Within r²SCAN+U, TiNbO4 in P21/c is found to have an electrons per atom (filled shells, Ti 3d) of 2.1, a band centre from the valence band top (filled shells, Ti 3d) of -3.22 eV, an electrons per atom (filled shells, Nb 4d) of 2.5, a band centre from the valence band top (filled shells, Nb 4d) of -6.22 eV, an electrons per atom (filled shells, O 2p) of 4.9 and a band centre from the valence band top (filled shells, O 2p) of -4.79 eV.

MgCuSi in C2/m was studied in r²SCAN, where its electrons per atom (filled shells, Cu 3d) equals 9.7, its band centre from the Fermi level (filled shells, Cu 3d) equals -3.87 eV, its electrons per atom (filled shells, Si 3p) equals 3.7 and its band centre from the Fermi level (filled shells, Si 3p) equals -3.83 eV.

Within r²SCAN, PtZn₂Ga₈ in C2/m is found to have an electrons per atom (filled shells, Pt 5d) of 9.0, a band centre from the Fermi level (filled shells, Pt 5d) of -4.17 eV, an electrons per atom (filled shells, Zn 3d) of 9.9, a band centre from the Fermi level (filled shells, Zn 3d) of -7.89 eV, an electrons per atom (filled shells, Ga 4s) of 1.2 and a band centre from the Fermi level (filled shells, Ga 4s) of -6.19 eV.

VNi₁₄Sn in P4/mmm was studied in r²SCAN, where its electrons per atom (filled shells, V 3d) equals 3.9, its band centre from the Fermi level (filled shells, V 3d) equals -2.52 eV, its electrons per atom (filled shells, Ni 3d) equals 8.8, its band centre from the Fermi level (filled shells, Ni 3d) equals -2.25 eV, its electrons per atom (filled shells, Sn 5s) equals 1.4 and its band centre from the Fermi level (filled shells, Sn 5s) equals -9.27 eV.